Computed values

NbRb2S4V in #187; r2SCAN meta-GGA; C44: 43.27 GPa; Poisson's ratio from the Hill-averaged bulk and shear moduli: 0.231; longitudinal sound speed in the polycrystalline material: 5.525 km s⁻¹; shear sound speed (polycrystalline): 3.266 km s⁻¹; Debye temperature from elastic wave velocities: 393.4 K
Zn2Cd2S3Se in P4/mmm; MACE-MPA-0 (machine-learned potential); C44: 34.48 GPa; Poisson's ratio from the Hill-averaged bulk and shear moduli: 0.308; longitudinal sound speed in the polycrystalline material: 4.619 km s⁻¹; shear sound speed (polycrystalline): 2.435 km s⁻¹; Debye temperature from elastic wave velocities: 300.5 K
Hf10In6N in #162; PET-OMat-S (machine-learned potential); C44: 39.38 GPa; Poisson's ratio from the Hill-averaged bulk and shear moduli: 0.334; longitudinal sound speed in the polycrystalline material: 3.601 km s⁻¹; shear sound speed (polycrystalline): 1.799 km s⁻¹; Debye temperature from elastic wave velocities: 218.3 K
rocksalt NTa; optB88-vdW; C44: 54.71 GPa; Poisson's ratio from the Hill-averaged bulk and shear moduli: 0.345; longitudinal sound speed in the polycrystalline material: 5.637 km s⁻¹; shear sound speed (polycrystalline): 2.743 km s⁻¹; Debye temperature from elastic wave velocities: 417.0 K
CuAg3Au3In5 in P3m1; PET-OMat-S (machine-learned potential); C44: 17.14 GPa; Poisson's ratio from the Hill-averaged bulk and shear moduli: 0.388; longitudinal sound speed in the polycrystalline material: 2.922 km s⁻¹; shear sound speed (polycrystalline): 1.248 km s⁻¹; Debye temperature from elastic wave velocities: 148.6 K
Cu4Ni in #84; MACE-MPA-0 (machine-learned potential); C44: 88.79 GPa; Poisson's ratio from the Hill-averaged bulk and shear moduli: 0.330; longitudinal sound speed in the polycrystalline material: 4.887 km s⁻¹; shear sound speed (polycrystalline): 2.460 km s⁻¹; Debye temperature from elastic wave velocities: 361.1 K
Fe5Pt3 in I4/mmm, on the lattice of Fe5Co3; r2SCAN meta-GGA; C44: 169.3 GPa; maximum local spin moment: 2.958 Bohr magnetons
Zr6In2N in P4/mmm; PET-OMat-S (machine-learned potential); C44: 54.40 GPa; Poisson's ratio from the Hill-averaged bulk and shear moduli: 0.325; longitudinal sound speed in the polycrystalline material: 4.901 km s⁻¹; shear sound speed (polycrystalline): 2.495 km s⁻¹; Debye temperature from elastic wave velocities: 305.3 K
Al3Co4Ta in #139; SevenNet-l3i5 (machine-learned potential); C44: 93.12 GPa; Poisson's ratio from the Hill-averaged bulk and shear moduli: 0.353; longitudinal sound speed in the polycrystalline material: 5.853 km s⁻¹; shear sound speed (polycrystalline): 2.788 km s⁻¹; Debye temperature from elastic wave velocities: 402.3 K
BiHInRb in #160; PET-OMAD-S (machine-learned potential); C44: 9.42 GPa; Poisson's ratio from the Hill-averaged bulk and shear moduli: 0.268; longitudinal sound speed in the polycrystalline material: 2.502 km s⁻¹; shear sound speed (polycrystalline): 1.408 km s⁻¹; Debye temperature from elastic wave velocities: 148.1 K
Al6Ga2Mn in #189; MACE-MPA-0 (machine-learned potential); C44: 25.36 GPa; Poisson's ratio from the Hill-averaged bulk and shear moduli: 0.365; longitudinal sound speed in the polycrystalline material: 5.059 km s⁻¹; shear sound speed (polycrystalline): 2.332 km s⁻¹; Debye temperature from elastic wave velocities: 314.5 K
IrMoTaTi in #216; DFT (PBEsol); C44: 101.7 GPa; Poisson's ratio from the Hill-averaged bulk and shear moduli: 0.294; longitudinal sound speed in the polycrystalline material: 5.451 km s⁻¹; shear sound speed (polycrystalline): 2.946 km s⁻¹; Debye temperature from elastic wave velocities: 393.6 K